Simulation summary

BaHfN2(001) with a Cu3Al(021) overlayer was studied in r2SCAN+rVV10, where its shortest nearest-neighbour distance across the interface equals 1.93 Å and its dipole potential step across the interface equals 3.86 eV. Within HSE06 + spin-orbit coupling, InAs1−xPx (x = 0.625)/InP (substrate: InP(001)) is found to have a conduction band offset of InP with respect to InAs0.375P0.625 of 0.176 eV, a valence band offset of InAs0.375P0.625 with respect to InP of 0.253 eV, a computed energy gap of InAs0.375P0.625 of 0.956 eV and a computed energy gap of InP of 1.38 eV. an Y5Si3(10-10) contact to LaCuOSe(100) was studied in r2SCAN+rVV10 with HSE06 band edges (remark: this method failed a lab check: a barrier's change between two metals on one substrate), where its Schottky barrier height for electrons equals 0.940 eV and its Schottky barrier height for holes equals 1.68 eV. Within r²SCAN, TiIrGe (space group No. 62) is found to have an elastic shear modulus of 82 GPa and a Young's modulus (Y) of 217 GPa. rock salt calcium oxide was studied in r²SCAN, where its energy released on reaction with solid magnesium equals 0.00 eV per Mg atom and its weight gain in the first step of magnesium uptake equals 0.0 %. Within r2SCAN+rVV10, MoSi2(001) with a NiSb2(101) overlayer is found to have a separation work of 1.89 J/m2, a shortest nearest-neighbour distance across the interface of 2.34 Å and a contact potential difference of 0.125 eV. VIr3(110) with a Na(100) overlayer, fit 4 was studied in r2SCAN+rVV10, where its separation work equals 1.94 J/m2, its shortest nearest-neighbour distance across the interface equals 2.87 Å and its contact potential difference equals -2.05 eV. Within r2SCAN+rVV10, BaSnO3(110) with a PtAs2(100) overlayer, fit 3 is found to have a separation work of 1.18 J/m2, a shortest nearest-neighbour distance across the interface of 1.82 Å and a dipole potential step across the interface of 0.610 eV. tetragonal GeO2(100) on a Sr2GeSe4(010) substrate was studied in r2SCAN+rVV10 with HSE06 band edges, where its valence band offset of GeO2 with respect to Sr2GeSe4 equals -2.42 eV and its conduction band offset of GeO2 with respect to Sr2GeSe4 equals -1.30 eV. Within r2SCAN+rVV10, InSe(0001) [P6_3/mmc] with a RbHoO2(0001) overlayer is found to have a separation work of 0.294 J/m2, a shortest nearest-neighbour distance across the interface of 3.64 Å and a dipole potential step across the interface of -2.64 eV. Within r²SCAN, Y3Cu4Si4 (space group No. 71) is found to have a V/N of 17 A^3/atom. Within r2SCAN+rVV10 with HSE06 band edges, KHoS2(10-14) on a GaAs(110) substrate (remark: 4f levels left out) is found to have a valence band offset of KHoS2 with respect to GaAs of -1.49 eV and a conduction band offset of KHoS2 with respect to GaAs of 0.381 eV. Within HSE06 with r2SCAN's spin-orbit shift, a vertical AlOCl/PtSTe heterostructure of monolayers is found to have a computed energy gap of PtSTe of 1.23 eV and a computed energy gap of AlOCl of 7.51 eV. Within r2SCAN+rVV10 with HSE06 band edges, Ge(110) on a Sb2S3(100) substrate is found to have a valence band offset of Ge with respect to Sb2S3 of 1.62 eV and a conduction band offset of Ge with respect to Sb2S3 of 0.510 eV. hexagonal La(0001) with a Sn(100) overlayer was studied in r2SCAN+rVV10, where its separation work equals 2.03 J/m2, its shortest nearest-neighbour distance across the interface equals 3.25 Å and its contact potential difference equals 0.774 eV. I-42d CuAlSe2(110) on F-43m AlAs(110) was studied in r2SCAN+rVV10, where its separation work equals 1.51 J/m2, its shortest nearest-neighbour distance across the interface equals 2.34 Å and its dipole potential step across the interface equals 0.0949 eV.